compound & system & theory & in-plane ⟨Y$_{2D}$⟩ [N/m] \\
\hline
GaCl$_3$ & two-dimensional crystal & BLYP+D3 & 28.67 \\